reaction SiH3CH3* → CH3* + SiH3* on Ni-terminated δ-Ni2Si(100) (axes b < a < c) precovered with 5.7 CO per nm², 1.05 nm² cell; RPBE//rev-vdW-DF2 (remark: the layer rearranges into a higher form than its reference, and a lower one may exist; only an estimate, as no saddle converged); activation barrier relative to the adsorbed reactant: 2.01 eV; reverse activation barrier from the separately adsorbed products: 1.39 eV; ETS − E(gas-phase reactant): 1.55 eV
reaction Al(N(CH3)2)3* → Al(N(CH3)2)2* + N(CH3)2* on Al-terminated RuAl(100) precovered with 1.9 dmbd per nm², 1.61 nm² cell, dmbd: 2,3-dimethylbutadiene; r²SCAN+rVV10//rev-vdW-DF2 (remark: the same calculation in rev-vdW-DF2 missed its lab check on clean surfaces' barriers; the layer rearranges into a higher form than its reference, and a lower one may exist); activation barrier relative to the adsorbed reactant: 1.51 eV; ETS − E(gas-phase reactant): 0.75 eV
the reaction Ni(iPr-dad)* → Ni(CH3CH(CH3)NCHCHNC(CH3)CH3)* + H* on Al-terminated Ni2Al3(10-11), iPr-dad: 1,4-diisopropyl-1,4-diazabutadiene; r²SCAN+rVV10//rev-vdW-DF2 (remark: the same calculation in rev-vdW-DF2 missed its lab check); activation barrier relative to the adsorbed reactant: 0.85 eV
NH3(ads) → NH2(ads) + H(ads) on Ru(0001) at a C2H5 precoverage of 5.9 nm⁻², 1.02 nm² cell; r²SCAN+rVV10//rev-vdW-DF2 (remark: the same calculation in rev-vdW-DF2 missed its lab check on clean surfaces' barriers); activation barrier relative to the adsorbed reactant: 1.27 eV; reverse activation barrier from the separately adsorbed products: 1.42 eV; ETS − E(gas-phase reactant): 0.65 eV; transition-state energy relative to that on the clean surface, both referenced to the gas phase: 0.71 eV
N2H4 decomposition (N2H4* → 2 NH2*) on Rh(211) predosed with 1.7 EtCp per nm², 1.78 nm² cell; r²SCAN+rVV10//rev-vdW-DF2 (remark: the same calculation in rev-vdW-DF2 missed its lab check on clean surfaces' barriers; the slab's lower magnetic state isn't used); activation barrier relative to the adsorbed reactant: 0.39 eV; reverse activation barrier from the separately adsorbed products: 2.77 eV
reaction SiCl3N(C(CH3)(NCH(CH3)2))(CH(CH3)2)* → SiCl2N(C(CH3)(NCH(CH3)2))(CH(CH3)2)* + Cl* at the Ni/Si-terminated NiSi(010) surface, with lattice constants b < a < c; rev-vdW-DF2 (remark: this method missed its lab check; a lower, chelated state may have been missed); activation barrier relative to the adsorbed reactant: 0.56 eV
reaction SiBrN(CH3)2* → N(CH3)2* + SiBr* on Mo/Si-terminated tetragonal MoSi2(110); rev-vdW-DF2 (remark: this method missed its lab check); activation barrier relative to the adsorbed reactant: 0.87 eV
the reaction Ir(CO)* → Ir* + CO* on Ir(100); RPBE//rev-vdW-DF2; activation barrier relative to the adsorbed reactant: 0.63 eV
the reaction CH3C(CH2)CH2* → tmm* + H* on Hf/N-terminated HfN(100), tmm: trimethylenemethane; rev-vdW-DF2 (remark: this method missed its lab check); activation barrier relative to the adsorbed reactant: 1.32 eV
elementary step SiH3N(CH3)2* → N(CH3)2* + SiH3* on Ru/Si-terminated RuSi(110) in the CsCl structure, precovered with 14.4 Si nm⁻², 0.97 nm² cell; optB88-vdW//rev-vdW-DF2 (remark: the same calculation in rev-vdW-DF2 missed its lab check on clean surfaces' barriers); activation barrier relative to the adsorbed reactant: 0.56 eV; ETS − E(gas-phase reactant): -0.18 eV
reaction CH3OH* → CH3* + OH* on Mo(110) precovered with 2.3 acac per nm², 1.75 nm² cell, acac: acetylacetonate; RPBE//rev-vdW-DF2 (remark: the layer has a lower arrangement that the search missed; the barrier may be too low, as DFT didn't follow the whole path); activation barrier relative to the adsorbed reactant: 1.17 eV; ETS − E(gas-phase reactant): 1.25 eV
reaction Al(dmap)* → Al* + dmap* on Al/Cu-terminated η2-CuAl(001) (axes b < c < a), dmap: 1-dimethylamino-2-propoxide; r²SCAN+rVV10//rev-vdW-DF2 (remark: the same calculation in rev-vdW-DF2 missed its lab check; DFT didn't follow the whole path); activation barrier relative to the adsorbed reactant: 1.66 eV
surface reaction SiHCl3_ads → SiCl3_ads + H_ads on single-crystal Cu(111); optB88-vdW//rev-vdW-DF2 (remark: the same calculation in rev-vdW-DF2 missed its lab check); activation barrier relative to the adsorbed reactant: 0.37 eV; ETS − E(gas-phase reactant): -0.12 eV
surface step IrCl(CO)3(ads) → IrCl(CO)2(ads) + CO(ads) on Al/Ir-terminated IrAl(110) with a preadsorbed C2H5 coverage of 3.9 nm⁻², 1.02 nm² cell; RPBE//rev-vdW-DF2; activation barrier relative to the adsorbed reactant: 0.36 eV; transition-state energy relative to that on the clean surface, both referenced to the gas phase: 1.55 eV
the reaction SiCl3CH3* → CH3* + SiCl3* on Co/Si-terminated CoSi2(110); optB88-vdW//rev-vdW-DF2 (remark: the same calculation in rev-vdW-DF2 missed its lab check; a lower path, on which other bonds change too, may exist); activation barrier relative to the adsorbed reactant: 1.72 eV; ETS − E(gas-phase reactant): 1.13 eV
dissociation of adsorbed CO into C* and O* on Al/Co-terminated CoAl(110) precovered with 6.6 CO nm⁻², 0.91 nm² cell; optB88-vdW//rev-vdW-DF2 (remark: the same calculation in rev-vdW-DF2 missed its lab check on clean surfaces' barriers; the layer rearranges into a higher form than its reference, and a lower one may exist); activation barrier relative to the adsorbed reactant: 1.78 eV; reverse activation barrier from the separately adsorbed products: 1.91 eV; transition-state energy relative to that on the clean surface, both referenced to the gas phase: 0.40 eV
SiH2I2* → SiHI2* + H* on F-precovered, Si-terminated tetragonal WSi2(112) (14.5 F/nm²), 1.24 nm² cell; r²SCAN+rVV10//rev-vdW-DF2 (remark: the same calculation in rev-vdW-DF2 missed its lab check on clean surfaces' barriers; the surface itself rearranges; the layer rearranges into a lower form than its reference; the layer has a lower arrangement that the search missed; counts from the reactant's rearranged layer; may include a further rebuilding of the surface; only an estimate, as no saddle converged); activation barrier relative to the adsorbed reactant: 1.70 eV
reaction Sc(cyclo[C(CH2)CHCHCHCH])* → Sc* + cyclo[C(CH2)CHCHCHCH]* on Sc/Si-terminated ScSi(010) (axes c < a < b); r²SCAN+rVV10//rev-vdW-DF2 (remark: the same calculation in rev-vdW-DF2 missed its lab check); activation barrier relative to the adsorbed reactant: 1.81 eV
reaction Ti(CH3)* → Ti* + CH3* on Si/Ti-terminated C54-TiSi2(131) (axes a < b < c); RPBE//rev-vdW-DF2; activation barrier relative to the adsorbed reactant: 0.90 eV
reaction SiHCl3* → SiHCl2* + Cl* on Si-terminated NbSi2(10-12) precovered with 3.9 CH3O per nm², 1.53 nm² cell; optB88-vdW//rev-vdW-DF2 (remark: the same calculation in rev-vdW-DF2 missed its lab check on clean surfaces' barriers; it may split as it lands; the path may rise further; only an estimate, as no saddle converged); activation barrier relative to the adsorbed reactant: 0.42 eV
fluorine transfer from adsorbed SiCl2F to the Si-terminated HfSi(210) surface (b < c < a setting) to form adsorbed SiCl2; rev-vdW-DF2 (remark: this method missed its lab check); activation barrier relative to the adsorbed reactant: 0.58 eV
Ta(CH3)3Cl2(ads) → Ta(CH3)3Cl(ads) + Cl(ads) on Al3Ta(110) (Al termination, Al precoverage 17.2 nm⁻²), 1.4 nm² cell; r²SCAN+rVV10//rev-vdW-DF2 (remark: the same calculation in rev-vdW-DF2 missed its lab check on clean surfaces' barriers); activation barrier relative to the adsorbed reactant: 0.37 eV; ETS − E(gas-phase reactant): -0.10 eV
surface reaction N(CH3)2* → CH3NCH2* + H* over θ-CuAl2(101) (Al/Cu termination); optB88-vdW//rev-vdW-DF2 (remark: the same calculation in rev-vdW-DF2 missed its lab check); activation barrier relative to the adsorbed reactant: 1.54 eV
reaction Si3H8* → SiH3SiH2* + SiH3* on Si-terminated PtSi(011) (axes b < a < c) precovered with 3.8 CH3 per nm², 1.58 nm² cell; rev-vdW-DF2 (remark: this method missed its lab check on clean surfaces' barriers); activation barrier relative to the adsorbed reactant: 0.60 eV; reverse activation barrier from the separately adsorbed products: 2.07 eV; ETS − E(gas-phase reactant): 0.07 eV; transition-state energy relative to that on the clean surface, both referenced to the gas phase: -0.03 eV
the reaction SiBrCl3* → SiBrCl2* + Cl* on Si-terminated ZrSi2(021) (axes c < a < b); RPBE//rev-vdW-DF2 (remark: DFT didn't follow the whole path; the reactant is unbound in this method, so this means little); activation barrier relative to the adsorbed reactant: 0.62 eV
reaction Zr(cyclo[CCHCHCHCH])(Cp)* → Zr(Cp)* + cyclo[CCHCHCHCH]* on Al-terminated D023-ZrAl3(110); r²SCAN+rVV10//rev-vdW-DF2 (remark: the same calculation in rev-vdW-DF2 missed its lab check; an adsorbate's ring lies on the surface, and has nearly left its metal); activation barrier relative to the adsorbed reactant: 1.01 eV
reaction Ta((CH3)3CN)(N(CH3)2)2(NH2)* → Ta((CH3)3CN)(HN(CH3)2)(N(CH3)2)(NH)* on N-terminated ε-TaN(10-11); optB88-vdW//rev-vdW-DF2 (remark: the same calculation in rev-vdW-DF2 missed its lab check; the barrier may be far too high, as the path may not begin at the reactant's lowest pose); activation barrier relative to the adsorbed reactant: 1.37 eV
reaction SiH3CH3* → SiH2CH3* + H* on Si-terminated IrSi(011) (axes b < a < c) precovered with 4.4 PF3 per nm², 1.57 nm² cell; RPBE//rev-vdW-DF2 (remark: the reactant is unbound in this method, so this means little); activation barrier relative to the adsorbed reactant: 0.84 eV
elementary step MoBr4* → MoBr3* + Br* on the Si termination of Mo3Si(110) at 14.8 nm⁻² H precoverage, 1.35 nm² cell; optB88-vdW//rev-vdW-DF2 (remark: the same calculation in rev-vdW-DF2 missed its lab check on clean surfaces' barriers; the layer rearranges into a higher form than its reference, and a lower one may exist; an adsorbed state may be short-lived); activation barrier relative to the adsorbed reactant: 0.35 eV